With PBEsol+DMFT, we obtain for TiWCrCo5 (space group Amm2) a largest lasting moment of a d shell in the paramagnet of 1.268 μB, a largest instantaneous moment of a d shell of 2.296 μB and a mass enhancement of the quasiparticles of 1.900. With PBEsol+DMFT, we obtain for W3Cr2N5 (space group P-6m2) a largest lasting moment of a d shell in the paramagnet of 0.755 μB and a largest instantaneous moment of a d shell of 2.111 μB. With PBEsol+DMFT, we obtain for Pt substituting for Ni in Zr4NiP (space group P4/mcc) (25% Pt) a largest lasting moment of a d shell in the paramagnet of 0.045 μB and a largest instantaneous moment of a d shell of 1.055 μB. Calculations on iodine at the selenium position (site 2 of 7) in V2Pt2SSe7 (space group Pm) (1 in 14) with PBEsol+DMFT yield a largest lasting moment of a d shell in the paramagnet of 1.568 μB and a largest instantaneous moment of a d shell of 2.216 μB. Calculations on the (11-20) surface of CoCuSn2 (space group P-6m2) (4.0 Å film) with PBEsol+DMFT yield a largest lasting moment of a d shell in the paramagnet of 0.392 μB, a largest instantaneous moment of a d shell of 1.432 μB and a mass enhancement of the quasiparticles of 1.512. With PBEsol+DMFT, we obtain for the (110) surface of TmNiSb (space group F-43m) (6.6 Å film) a largest lasting moment of a d shell in the paramagnet of 0.084 μB, a largest instantaneous moment of a d shell of 0.965 μB and a mass enhancement of the quasiparticles of 1.155. With PBEsol+DMFT, we obtain for silver at the nickel position (site 2 of 4) in Mn2Fe5Ni7 (space group P4/mmm) (14.3% Ag) a largest lasting moment of a d shell in the paramagnet of 2.705 μB and a largest instantaneous moment of a d shell of 3.096 μB. Calculations on RuPtP (space group F-43m) with PBEsol+DMFT yield a largest lasting moment of a d shell in the paramagnet of 0.062 μB, a largest instantaneous moment of a d shell of 1.458 μB and a mass enhancement of the quasiparticles of 1.112. With PBEsol+DMFT, we obtain for Ti substituting for Cr in MgCr3VS8 (space group R3m) (1 in 6) a largest lasting moment of a d shell in the paramagnet of 3.055 μB and a largest instantaneous moment of a d shell of 3.289 μB. Calculations on SrFeO2Cl (space group C2/m) with PBEsol+DMFT (remark: not the ground state) yield a largest lasting moment of a d shell in the paramagnet of 4.712 μB and a largest instantaneous moment of a d shell of 4.738 μB. With PBEsol+DMFT, we obtain for the (010) surface of Co2Pt2Cu (space group Imm2) (3.6 Å film) a largest lasting moment of a d shell in the paramagnet of 1.831 μB and a largest instantaneous moment of a d shell of 1.982 μB. Calculations on a neutral titanium vacancy in Ti2Al5 (space group I4/mmm) (35-atom cell) with PBEsol+DMFT yield a largest lasting moment of a d shell in the paramagnet of 0.244 μB and a largest instantaneous moment of a d shell of 1.675 μB. Calculations on indium at the antimony position (next to 3 Cr and 3 Fe) in CrFe3Sb4 (space group P-3m1) (1 in 16) with PBEsol+DMFT yield a largest lasting moment of a d shell in the paramagnet of 3.476 μB and a largest instantaneous moment of a d shell of 3.710 μB. With PBEsol+DMFT, we obtain for niobium at the cadmium position in stannite copper cadmium germanium selenide (1 in 4) a largest lasting moment of a d shell in the paramagnet of 0.593 μB and a largest instantaneous moment of a d shell of 1.767 μB. Calculations on chromium at the arsenic position in famatinite-type Cu3AsSe4 (1 in 4) with PBEsol+DMFT yield a largest lasting moment of a d shell in the paramagnet of 3.085 μB and a largest instantaneous moment of a d shell of 3.414 μB. With PBEsol+DMFT, we obtain for nickel at the ruthenium position in Ba2RuIrGa6 (space group Fm-3m) (1 in 4) a largest lasting moment of a d shell in the paramagnet of 0.033 μB and a largest instantaneous moment of a d shell of 1.417 μB.